r2SCAN predicts that an O atom (bonded to 2 Ga and 1 Zn; 1.92 Å from the defect) at interstitial H (charge +1; as a hydroxyl; nearest metals Ga at 2.4 Å, In at 2.7 Å, Ga at 2.8 Å, Zn at 2.9 Å and Ga at 2.9 Å) in amorphous InGaZnO4 of low density (5.53 g/cm³) (remark: not checked against measurements; a learned potential made the glass; without the cell's charged background, about 0.2 eV higher per unit of positive charge; with the core hole its sign may differ) has an initial-state O 1s binding-energy shift (relative to its element's mean in the defect-free film) of 0.55 eV and an initial-state O 1s binding-energy shift (relative to the same atom without the defect) of 0.37 eV.